Computed values

Calculations on an orthorhombic MoO3(100)/rhombohedral LaCuO2(01-12) stack with r²SCAN+rVV10 with HSE06 band edges yield a ΔE_v (MoO3 relative to LaCuO2) of -2.30 eV and a ΔE_c (MoO3 relative to LaCuO2) of -2.92 eV. Calculations on a cubic BP(110)/cubic Si(110) stack with r²SCAN+rVV10 with HSE06 band edges yield a ΔE_v (BP relative to Si) of 0.0854 eV and a ΔE_c (BP relative to Si) of 0.920 eV. Calculations on a zinc-blende BeTe(110)/tetragonal Ba2ZnN2(001) stack, coincidence cell 2 with r²SCAN+rVV10 with HSE06 band edges yield a ΔE_v (BeTe relative to Ba2ZnN2) of -1.75 eV and a ΔE_c (BeTe relative to Ba2ZnN2) of -0.550 eV. With r²SCAN+rVV10 with HSE06 band edges, we obtain for an orthorhombic MoO3(100)/tetragonal CuGaSe2(110) stack a ΔE_v (MoO3 relative to CuGaSe2) of -2.66 eV and a ΔE_c (MoO3 relative to CuGaSe2) of -0.816 eV. Calculations on an orthorhombic Sb2Se3(100)/trigonal BaMg2Sb2(0001) stack with r²SCAN+rVV10 with HSE06 band edges yield a ΔE_v (Sb2Se3 relative to BaMg2Sb2) of -1.12 eV and a ΔE_c (Sb2Se3 relative to BaMg2Sb2) of -0.945 eV. Calculations on P-3m1 SrZn2P2(0001) on P-3m1 La2O3(0001) with r²SCAN+rVV10 with HSE06 band edges yield a ΔE_v (SrZn2P2 relative to La2O3) of 3.10 eV and a ΔE_c (SrZn2P2 relative to La2O3) of -0.726 eV. With r²SCAN+rVV10 with HSE06 band edges, we obtain for a tetragonal MgF2(110)/zircon-type ZrSiO4(100) stack a ΔE_v (MgF2 relative to ZrSiO4) of -1.63 eV and a ΔE_c (MgF2 relative to ZrSiO4) of 1.51 eV. With r²SCAN+rVV10 with HSE06 band edges, we obtain for a rhombohedral Sb2Te2Se(0001)/orthorhombic KCuO2(010) stack a ΔE_v (Sb2Te2Se relative to KCuO2) of 0.806 eV and a ΔE_c (Sb2Te2Se relative to KCuO2) of -1.93 eV.